DFT results

* gas-phase reaction HfCpCl3 + Si(NH2)4 → Hf(NH2)Cl3 + Si(NH2)3(cyclo[CHCHCHCHCH]), second reactant: a molecular model of an amino group; surface modeled: silicon nitride: ωB97X-D3(BJ) (remark: another of the model's groups binds in the highest saddle, which may lie too low) singlet TS entropy with respect to the isolated reactants (step 1 of 2, 298 K, 1 bar) -213.9 J/(mol K), ΔZPE‡ relative to separated reactants (singlet path, step 1 of 2) 8.8 kJ/mol
* gas-phase reaction RuCp2 + SiH(OSiH3)3 → RuHCp + Si(OSiH3)3(cyclo[CHCHCHCHCH]), second reactant: a molecular model of a hydride; surface modeled: silica: ωB97X-D3(BJ) singlet TS entropy with respect to the isolated reactants (step 1 of 2, 298 K, 1 bar) -178.9 J/(mol K), ΔZPE‡ relative to separated reactants (singlet path, step 1 of 2) 1.6 kJ/mol
* gas-phase reaction Hf(CH3O)3Cp + Si(NH2)4 → Hf(CH3O)2(NH2)Cp + Si(NH2)3(OCH3), second reactant: a molecular model of an amino group; surface modeled: silicon nitride: ωB97X-D3(BJ) (remark: another of the model's groups binds in the highest saddle, which may lie too low) singlet TS entropy with respect to the isolated reactants (step 2 of 2, 298 K, 1 bar) -236.7 J/(mol K), ΔZPE‡ relative to separated reactants (singlet path, step 2 of 2) 10.5 kJ/mol
* gas-phase ligand exchange NiCp2 + Al(CH3)3 → Ni(CH3)Cp + Al(CH3)2Cp: ωB97X-D3(BJ) transition-state entropy at 298 K and 1 bar (relative to the separated reactants, triplet path, step 1 of 2) -179.5 J/(mol K), zero-point contribution to the transition-state enthalpy (relative to the separated reactants, triplet path, step 1 of 2) 6.6 kJ/mol
* gas-phase ligand exchange Mo(CH2CHCH2)Cp(CO)2 + AlH3 → MoHCp(CO)2 + AlH2(CH2CHCH2): ωB97X-D3(BJ) singlet TS entropy with respect to the isolated reactants (step 1 of 2, 298 K, 1 bar) -152.5 J/(mol K), ΔZPE‡ relative to separated reactants (singlet path, step 1 of 2) 6.2 kJ/mol
* the gas-phase ligand exchange RhCl3 + Al(C2H5)3 → Rh(C2H5)Cl2 + Al(C2H5)2Cl: ωB97X-D3(BJ) (remark: a ground state's spin is unsure) singlet TS entropy with respect to the isolated reactants (step 2 of 2, 298 K, 1 bar) -207.4 J/(mol K), ΔZPE‡ relative to separated reactants (singlet path, step 2 of 2) 9.2 kJ/mol
* the gas-phase oxidative addition RhCl3 + SiH4 → RhH(SiH3)Cl3: ωB97X-D3(BJ) (remark: a ground state's spin is unsure) singlet TS entropy with respect to the isolated reactants (step 2 of 2, 298 K, 1 bar) -157.1 J/(mol K), ΔZPE‡ relative to separated reactants (singlet path, step 2 of 2) 7.7 kJ/mol
* exchange reaction MoOCl4(g) + AlH3(g) → MoH(O)Cl3(g) + AlH2Cl(g): ωB97X-D3(BJ) (ωB97X-V for some structures) singlet TS entropy with respect to the isolated reactants (step 2 of 2, 298 K, 1 bar) -141.0 J/(mol K), ΔZPE‡ relative to separated reactants (singlet path, step 2 of 2) 10.6 kJ/mol
* the gas-phase oxidative addition Fe(CO)4 + H2 → FeH2(CO)4: ωB97X-D3(BJ) singlet TS entropy with respect to the isolated reactants (step 2 of 2, 298 K, 1 bar) -147.7 J/(mol K), ΔZPE‡ relative to separated reactants (singlet path, step 2 of 2) 16.9 kJ/mol
* gas-phase reaction HfCl4 + SiH3OSiOSiH3 → Hf(SiCl(OSiH3)2)Cl3, second reactant: a molecular model of a twofold Si, which is a silylene; surface modeled: silica: ωB97X-D3(BJ) singlet TS entropy with respect to the isolated reactants (step 2 of 2, 298 K, 1 bar) -169.8 J/(mol K), ΔZPE‡ relative to separated reactants (singlet path, step 2 of 2) 4.6 kJ/mol
* exchange reaction MoF6(g) + AlH3(g) → MoHF5(g) + AlH2F(g): ωB97X-D3(BJ) singlet TS entropy with respect to the isolated reactants (step 1 of 2, 298 K, 1 bar) -123.1 J/(mol K), ΔZPE‡ relative to separated reactants (singlet path, step 1 of 2) 8.1 kJ/mol
* exchange reaction HfCl4(g) + SiH2Cl2(g) → HfHCl3(g) + SiHCl3(g): ωB97X-D3(BJ) singlet TS entropy with respect to the isolated reactants (step 1 of 2, 298 K, 1 bar) -172.5 J/(mol K), ΔZPE‡ relative to separated reactants (singlet path, step 1 of 2) 4.2 kJ/mol
* exchange reaction RuCl2(CO)3(g) + AlH3(g) → RuHCl(CO)3(g) + AlH2Cl(g): ωB97X-D3(BJ) singlet TS entropy with respect to the isolated reactants (step 2 of 2, 298 K, 1 bar) -168.6 J/(mol K), ΔZPE‡ relative to separated reactants (singlet path, step 2 of 2) 13.7 kJ/mol
* the gas-phase ligand exchange WF6 + AlH3 → WHF5 + AlH2F: ωB97X-D3(BJ) singlet TS entropy with respect to the isolated reactants (step 1 of 2, 298 K, 1 bar) -121.1 J/(mol K), ΔZPE‡ relative to separated reactants (singlet path, step 1 of 2) 7.9 kJ/mol
* formation of NiCl and CH3Cl from NiCl2 and CH3 via gas-phase abstraction: ωB97X-D3(BJ) transition-state entropy at 298 K and 1 bar (relative to the separated reactants, doublet path, step 1 of 2) -132.5 J/(mol K), zero-point contribution to the transition-state enthalpy (relative to the separated reactants, doublet path, step 1 of 2) 16.4 kJ/mol
* gas-phase protolysis Ru(C2H5)Cp(CO)2 + HCOOH → Ru(HCOO)Cp(CO)2 + C2H6: ωB97X-D3(BJ) singlet TS entropy with respect to the isolated reactants (step 1 of 2, 298 K, 1 bar) -169.8 J/(mol K), ΔZPE‡ relative to separated reactants (singlet path, step 1 of 2) -10.4 kJ/mol
* gas-phase ligand exchange Ir(Me-amd)(CO)2 + BH3 → IrH(CO)2 + BH2N(C(CH3)(NCH3))(CH3), Me-amd: N,N'-dimethylacetamidinate: ωB97X-D3(BJ) singlet TS entropy with respect to the isolated reactants (step 1 of 2, 298 K, 1 bar) -186.2 J/(mol K), ΔZPE‡ relative to separated reactants (singlet path, step 1 of 2) 17.7 kJ/mol
* gas-phase protolysis MoH2Cp2 + N2H4 → MoH(NH2NH)Cp2 + H2: ωB97X-D3(BJ) singlet TS entropy with respect to the isolated reactants (step 1 of 2, 298 K, 1 bar) -168.0 J/(mol K), ΔZPE‡ relative to separated reactants (singlet path, step 1 of 2) -2.5 kJ/mol
* gas-phase silylation Ir(MeCp)(cod) + SiH4 → Ir(SiH3)(cod) + MeCpH, MeCpH: 1-methylcyclopentadiene, cod: 1,5-cyclooctadiene: ωB97X-D3(BJ) singlet TS entropy with respect to the isolated reactants (step 1 of 2, 298 K, 1 bar) -151.1 J/(mol K), ΔZPE‡ relative to separated reactants (singlet path, step 1 of 2) 5.1 kJ/mol